formula & space group & system & method & remark & surface energy σ [J/m2] \\
\hline
SrPdAuSi2(100) surface & I-4m2, #119 & 6.5 Å film & GAM & doubtful: it includes the strain energy of another functional's geometry & 0.82 \\
NbW2Mo3 & Cmmm & (010) surface, 19.0 Å film & r²SCAN+D3(BJ)-ATM & - & 4.48 \\
GaAlAsSb(11-20) surface & R3m, #160 & 4.2 Å film & r²SCAN & - & 0.51 \\
VCr(001) surface & Imma, #74 & 8.3 Å film & PBEsol & - & 3.17 \\
TiRuP(10-10) surface & P-62m, #189 & 10.7 Å film & HSE06 & doubtful: it includes the strain energy of another functional's geometry & 2.71 \\
MgRhPdZn & F-43m & (110) surface, 8.6 Å film & WC & doubtful: it includes the strain energy of another functional's geometry & 1.60 \\
Au3Ag2In & Pmmn & (100) surface, 4.8 Å film & PET-MAD-S 1.6 (machine-learned potential) & - & 0.70 \\
VW2Si6(001) surface & C222, #21 & 19.3 Å film & r²SCAN+SOC & doubtful: it includes the strain energy of another functional's geometry & 2.19 \\